DFT-r2SCAN gives the Ca-Ni-Al compound CaNiAl4 in Pmma an absorption cross section per particle volume (C_abs/V) for a small sphere immersed in water, 400 to 700 nm of 9.5 μm²/μm³ and an absorption cross section per particle volume (C_abs/V) for a small sphere immersed in water, 700 to 1350 nm of 2.4 μm²/μm³. DFT-r2SCAN gives Sc2MgRh4Zn in R-3m an absorption cross section per particle volume (C_abs/V) for a small sphere immersed in water, 400 to 700 nm of 20 μm²/μm³ and an absorption cross section per particle volume (C_abs/V) for a small sphere immersed in water, 700 to 1350 nm of 6.0 μm²/μm³. DFT-r2SCAN gives the Cu-Au-Sn compound CuAu8Sn2 in Immm an absorption cross section per particle volume (C_abs/V) for a small sphere immersed in water, 400 to 700 nm of 18 μm²/μm³ and an absorption cross section per particle volume (C_abs/V) for a small sphere immersed in water, 700 to 1350 nm of 2.5 μm²/μm³. DFT-r2SCAN predicts that barium calcium bismuth oxide (Ba2CaBiO6) in Fm-3m has an absorption cross section per particle volume (C_abs/V) for a small sphere immersed in water, 400 to 700 nm of 0.19 μm²/μm³ and an absorption cross section per particle volume (C_abs/V) for a small sphere immersed in water, 700 to 1350 nm of 4.7 μm²/μm³. DFT-r2SCAN gives Ni4CoFeS8 in F-43m an absorption cross section per particle volume (C_abs/V) for a small sphere immersed in water, 400 to 700 nm of 18 μm²/μm³ and an absorption cross section per particle volume (C_abs/V) for a small sphere immersed in water, 700 to 1350 nm of 5.9 μm²/μm³. DFT-r2SCAN predicts that the Sc-Pd-Ga compound Sc2PdGa3 in Fmmm has an absorption cross section per particle volume (C_abs/V) for a small sphere immersed in water, 400 to 700 nm of 15 μm²/μm³ and an absorption cross section per particle volume (C_abs/V) for a small sphere immersed in water, 700 to 1350 nm of 5.5 μm²/μm³. DFT-r2SCAN gives the Ba-Mg-Zn compound Ba3Mg2Zn4 in C2/m an absorption cross section per particle volume (C_abs/V) for a small sphere immersed in water, 400 to 700 nm of 28 μm²/μm³ and an absorption cross section per particle volume (C_abs/V) for a small sphere immersed in water, 700 to 1350 nm of 5.6 μm²/μm³. DFT-r2SCAN predicts that the Hf-Rh-Sn compound Hf2Rh3Sn in P-3m1 has an absorption cross section per particle volume (C_abs/V) for a small sphere immersed in water, 400 to 700 nm of 11 μm²/μm³ and an absorption cross section per particle volume (C_abs/V) for a small sphere immersed in water, 700 to 1350 nm of 8.1 μm²/μm³. DFT-r2SCAN gives the Mo-Pt-Zn compound MoPt6Zn in P4/mmm an absorption cross section per particle volume (C_abs/V) for a small sphere immersed in water, 400 to 700 nm of 7.5 μm²/μm³ and an absorption cross section per particle volume (C_abs/V) for a small sphere immersed in water, 700 to 1350 nm of 2.6 μm²/μm³. DFT-r2SCAN predicts that the Y-Rh-Pd compound Y6RhPd2 in Immm has an absorption cross section per particle volume (C_abs/V) for a small sphere immersed in water, 400 to 700 nm of 19 μm²/μm³ and an absorption cross section per particle volume (C_abs/V) for a small sphere immersed in water, 700 to 1350 nm of 5.2 μm²/μm³. DFT-r2SCAN gives yttrium iridium arsenide (YIrAs) in P-62m an absorption cross section per particle volume (C_abs/V) for a small sphere immersed in water, 400 to 700 nm of 12 μm²/μm³ and an absorption cross section per particle volume (C_abs/V) for a small sphere immersed in water, 700 to 1350 nm of 5.0 μm²/μm³. DFT-r2SCAN gives Ca2CuAu in P21/m an absorption cross section per particle volume (C_abs/V) for a small sphere immersed in water, 400 to 700 nm of 33 μm²/μm³ and an absorption cross section per particle volume (C_abs/V) for a small sphere immersed in water, 700 to 1350 nm of 7.1 μm²/μm³.